r²SCANh predicts that π-ErBO3 has a static εr of 11.

perturbation theory (r²SCAN) gives ZrSnSe4 (space group Imm2) an ion-clamped dielectric constant passed to AMSET of 9.7.

HSEsol predicts that Cu2SnSeS2 (space group Cc) has a computed lowest direct bandgap of 0.70 eV, a mass density of 5.23 g/cm3 and a ΔE vs. competing phases of -6 meV/atom.

Meep, on r²SCAN+rVV10 gives NaCdBi (space group Pnma) an extinction ratio of the wire grid at 193 nm of 6.2 dB and a wire-grid transmission for the passed polarisation at 193 nm of 25 %.

r²SCAN predicts that Hf2ZrPb (space group Cmcm) has a bulk modulus B0 of 103 GPa.

PBEsol predicts that Sc3SeS2 (space group P63/mmc) has a net magnetic moment μ of 0.0 μB per atom.

Boltzmann equation in the hybrid HSE06 gives Sc2SeS2 (space group Immm) a ratio of coherences' conductivity κC to total lattice thermal conductivity at room temperature (Boltzmann equation, HSE06) of 1.56 %, a HSE06 anisotropy ratio (max/min) of the lattice thermal conductivity at room temperature of 1.79, a smallest eigenvalue of the HSE06 κl tensor at room temperature of 6.95 W/(m·K), a mean phonon Γ/ω (HSE06, 300 K) of 1.6 % and an average κL at room temperature (HSE06, BTE) of 9.64 W/(m·K).

r²SCAN predicts that the (2 1 0) facet of NiPt2 (space group Pnma) has a γ_surf of 1.7 J m⁻².

r²SCAN predicts that Sc3Tc (space group P63/mmc) has a width of the photon-energy interval showing hyperbolic behaviour of 0.00 eV, a C*ab of 2, a L* of 81.7, a colour coordinate a* of 2, a color coordinate b* of 0.0 and a minimum plasma energy over polarizations of 3.11 eV.

perturbation theory (r²SCAN) predicts that GeSi2Te6 (space group C2/c) has an ion-clamped dielectric constant passed to AMSET of 10.2.

r²SCAN predicts that Gd5Mo2O12 (space group C2/m) has a mass density of 7.48 g/cm3, a ΔE vs. competing phases of -35 meV/atom and an E_coh per atom of 6.71 eV atom⁻¹.

Boltzmann equation in r²SCAN+U gives MnSc2O4 (space group Fd-3m) a relative contribution of phonon coherences to the lattice thermal conductivity at room temperature (BTE, r2SCAN+U) of 3.00 % and a mean relative phonon linewidth at room temperature (BTE, r2SCAN+U) of 1.40 %.

HSE06 gives MnV2O5 (space group Cmcm) (temperature: 300) a four-phonon scattering rate normalized to the total rate for heat-carrying phonons at room temperature (BTE at the HSE06 level) of 19.1 % and a κ-weighted median phonon MFP (HSE06, BTE, 300 K) of 23.2 nm.

r²SCAN gives the (1 1 2) facet of Pd2Cu5Ga (space group P4/mmm) a γ_surf of 1.4 J m⁻².

r²SCAN+rVV10 gives chalcopyrite CuBS2 a V/N of 14 Å^3/atom.

r²SCAN predicts that HoPtSn (space group P-62m) (remark: 4f moments left out) has a net magnetic moment μ of 0.0 μB per atom.

r²SCAN predicts that the (101) surface of Be2SnSiP4 (space group I-4) (remark: may be polar) has a γ_surf of 1.2 J m⁻².

r²SCAN+rVV10 predicts that Ta2NbSe2S4 (space group Cm) has a net magnetic moment μ of 0.0 μB per atom.

r²SCAN gives the (1 3 0) facet of AcMg2Cu (space group Cmcm) a work function φ of 3.3 eV.

HSE06 predicts that Al2CS (space group R-3m) has a computed Eg of 3.4 eV.

r²SCAN+rVV10 predicts that rutile SnO2 (space group P42/mnm) has a bulk modulus B0 of 213 GPa. Measurements on it find a bulk modulus of 200 GPa (cassiterite, isothermal).

r²SCAN+rVV10 gives Sr3GaN3 (space group P63/m) a dn_avg/dP of -0.25 10⁻³ per GPa, a maximum stress-optic constant C of 14.53 per TPa, a maximum acousto-optical figure of merit n⁶p²/(ρv³) for longitudinal sound waves of 5.15 10⁻¹⁵ s³/kg and a Brillouin figure (n⁷p²/ρv)_max of 368 10⁻⁹ m² s/kg.

r²SCAN gives MnPt12Sn3 (space group P4/mmm) a mass density of 17.88 g/cm3, a ΔE vs. competing phases of 5 meV/atom, an E_coh per atom of 5.49 eV atom⁻¹ and a N(EF) of 0.50 per eV per atom.

r²SCAN+rVV10 gives La2O(CN2)2 (space group C2/c) a mass density of 5.02 g/cm3, a ΔE vs. competing phases of -18 meV/atom and an E_coh per atom of 6.62 eV atom⁻¹.